Computed values

Crystal; Symmetry; System; Functional; Remark; Result
perovskite SrVO₃; -; under +4.5% shear between [110] and [001]; r2SCAN; -; "nearest-neighbor distance averaged over all atoms 2.071 angstrom; distance from strontium to the closest atom in its first coordination shell 2.673 angstrom; maximum first-shell bond length around strontium 2.759 angstrom"
CuSbF₆; Fm3̄m; -; r2SCAN; doubtful; nearest-neighbor distance averaged over all atoms 1.964 angstrom
Ag₃CoCu₆Al₂; Cm; in the Ru₃CoCu₆Al₂ lattice; r2SCAN; -; "nearest-neighbor distance averaged over all atoms 2.454 angstrom; average distance from the Ag site to its first coordination shell 2.701 angstrom"
Hf₃Rh; Cmcm; in the Ti₃Rh lattice; r2SCAN; -; "nearest-neighbor distance averaged over all atoms 2.676 angstrom; average distance from the Hf site to its 14 nearest neighbors 2.910 angstrom"
Tl₂SnCl₆; Fm3̄m; (001) plane strained biaxially by +1.5%, remaining dimensions unchanged; PBEsol; -; "nearest-neighbor distance averaged over all atoms 2.681 angstrom; distance from chlorine to the closest atom in its first coordination shell 2.439 angstrom; maximum first-shell bond length around chlorine 2.446 angstrom"
C₄H₆N₂S₂Ge; Pmmn; in the C₄H₆N₂S₂Sn lattice; HSE06+D3; -; "nearest-neighbor distance averaged over all atoms 1.229 angstrom; average distance from the Ge site to its 4 nearest neighbors 1.887 angstrom"
XeF₄; I4/m; under +4.5% shear between [001] and [110]; HSE06+D3; -; "nearest-neighbor distance averaged over all atoms 1.949 angstrom; distance from fluorine to the closest atom in its first coordination shell 1.949 angstrom; maximum first-shell bond length around fluorine 1.949 angstrom"
BaPbGa₄O₈; Pm; in the BaPbAl₄O₈ lattice; r2SCAN; -; "nearest-neighbor distance averaged over all atoms 1.909 angstrom; average distance from the Ga site to its 4 nearest neighbors 1.831 angstrom"
SiO₂; P6₃22; -2.4% axial strain along [0001] at fixed cross-section; HSE06; -; "nearest-neighbor distance averaged over all atoms 1.594 angstrom; distance from oxygen to the closest atom in its first coordination shell 1.584 angstrom; maximum first-shell bond length around oxygen 1.605 angstrom"
ordered In₀.₂₅Ga₀.₇₅Se; R3m; in the InGa₃S₄ lattice; HSE06+D3; -; "nearest-neighbor distance averaged over all atoms 2.456 angstrom; average distance from the Se site to its 3 nearest neighbors 2.457 angstrom"
TaWMo₄CuIr; Pmm2; (010) plane strained biaxially by +3%, remaining dimensions unchanged; r2SCAN; -; "nearest-neighbor distance averaged over all atoms 2.573 angstrom; distance from copper to the closest atom in its first coordination shell 2.775 angstrom; maximum first-shell bond length around copper 2.891 angstrom"
ZnSnBi₂; Pmmn; +2% axial strain along [001] at fixed cross-section; r2SCAN; -; "nearest-neighbor distance averaged over all atoms 3.034 angstrom; distance from zinc to the closest atom in its first coordination shell 3.010 angstrom; maximum first-shell bond length around zinc 3.413 angstrom"
Hf₂ZrPd₄Ge₂Si₂; Immm; in the Hf₂ZrNi₄Ge₂Si₂ lattice; r2SCAN; -; "nearest-neighbor distance averaged over all atoms 2.463 angstrom; average distance from the Pd site to its 10 nearest neighbors 2.602 angstrom"
In₆AlP₅Sb₂; R3m; (0001) plane strained biaxially by +2.4%, remaining dimensions unchanged; r2SCAN; -; "nearest-neighbor distance averaged over all atoms 2.605 angstrom; distance from antimony to the closest atom in its first coordination shell 2.678 angstrom; maximum first-shell bond length around antimony 2.854 angstrom"
Sc₆Zn₅In; Cmmm; in the Sc₆Zn₅Al lattice; r2SCAN; -; "nearest-neighbor distance averaged over all atoms 2.849 angstrom; average distance from the In site to its 14 nearest neighbors 3.124 angstrom"
TiTaO4; I-4m2; +1.6% biaxial strain in the (001) plane, other dimensions held; r2SCAN; -; "nearest-neighbor distance averaged over all atoms 2.005 angstrom; distance from tantalum to the closest atom in its first coordination shell 1.979 angstrom; maximum first-shell bond length around tantalum 2.023 angstrom"
Nb₃Ti₂Mo₂; R3̄m; in the Nb₃W₂Mo₂ lattice; r2SCAN; -; "nearest-neighbor distance averaged over all atoms 2.673 angstrom; average distance from the Ti site to its 14 nearest neighbors 2.966 angstrom"
Mn₄PdPt; Amm2; in the Mn₄PdNi lattice; PBEsol; -; "nearest-neighbor distance averaged over all atoms 2.377 angstrom; average distance from the Pt site to its 12 nearest neighbors 2.568 angstrom"
RuNi2Al3; P-3m1; +1.5% biaxial strain in the (11-20) plane, other dimensions held; r2SCAN; -; "nearest-neighbor distance averaged over all atoms 2.515 angstrom; distance from nickel to the closest atom in its first coordination shell 2.501 angstrom; maximum first-shell bond length around nickel 2.569 angstrom"
Fe₃N₈; R3̄m; 120° spin structure; PBEsol; -; nearest-neighbor distance averaged over all atoms 1.434 angstrom
Sn₆In₆P₂N; C2/m; in the Ti₆In₆P₂N lattice; r2SCAN; -; "nearest-neighbor distance averaged over all atoms 2.589 angstrom; average distance from the Sn site to its first coordination shell 2.349 angstrom"
TiVNiSi₃; Amm2; in the TiNbNiSi₃ lattice; r2SCAN; -; "nearest-neighbor distance averaged over all atoms 2.528 angstrom; average distance from the V site to its 12 nearest neighbors 2.667 angstrom"
Mg4Sb2N; I4/mmm; on the lattice of Mg4Bi2N; r2SCAN; -; "nearest-neighbor distance averaged over all atoms 2.419 angstrom; average distance from the Sb site to its 9 nearest neighbors 3.105 angstrom"
Ti₃Cu₂In₃; P6̄2m; (0001) plane strained biaxially by +1.6%, remaining dimensions unchanged; PBEsol; -; "nearest-neighbor distance averaged over all atoms 2.722 angstrom; distance from titanium to the closest atom in its first coordination shell 2.675 angstrom; maximum first-shell bond length around titanium 3.059 angstrom"
NbW₂AlC₂; P6₃/mmc; in the ZrW₂AlC₂ lattice; r2SCAN; -; "nearest-neighbor distance averaged over all atoms 2.269 angstrom; average distance from the Nb site to its 6 nearest neighbors 2.242 angstrom"
Nb2Ti3N5; P-6m2; on the lattice of Nb2Mo3N5; r2SCAN; -; "nearest-neighbor distance averaged over all atoms 2.192 angstrom; average distance from the Ti site to its 6 nearest neighbors 2.187 angstrom"
As₂Se₃; -; ultrathin sheet, +1.2% in-plane biaxial strain; r2SCAN; -; "nearest-neighbor distance averaged over all atoms 2.472 angstrom; z_max − z_min of the atomic positions 5.836 angstrom; distance from selenium to the closest atom in its first coordination shell 2.396 angstrom; maximum first-shell bond length around selenium 2.877 angstrom"
Ti2Cu6B; Fm-3m; on the lattice of Ti2Ir6B; r2SCAN; -; "nearest-neighbor distance averaged over all atoms 2.233 angstrom; average distance from the Cu site to its first coordination shell 2.071 angstrom"
ordered Sr₀.₅Ca₀.₅AgAs₀.₅P₀.₅; P3̄m1; (0001) plane strained biaxially by +3%, remaining dimensions unchanged; HSE06; -; "nearest-neighbor distance averaged over all atoms 2.861 angstrom; distance from strontium to the closest atom in its first coordination shell 3.355 angstrom; maximum first-shell bond length around strontium 3.443 angstrom"
macedonite (PbTiO₃); -; under +2.25% shear between [110] and [001]; HSE06; -; "nearest-neighbor distance averaged over all atoms 1.960 angstrom; distance from oxygen to the closest atom in its first coordination shell 1.716 angstrom; maximum first-shell bond length around oxygen 1.986 angstrom"
Pb₂KCuS₂F₂; P4̄m2; in the Pb₂AgCuS₂F₂ lattice; r2SCAN; -; "nearest-neighbor distance averaged over all atoms 2.592 angstrom; average distance from the K site to its 8 nearest neighbors 2.763 angstrom"
PuO; R3̄m; +2.4% axial strain along [11̄00] at fixed cross-section; PBEsol; -; "nearest-neighbor distance averaged over all atoms 2.425 angstrom; distance from oxygen to the closest atom in its first coordination shell 2.425 angstrom; maximum first-shell bond length around oxygen 2.453 angstrom"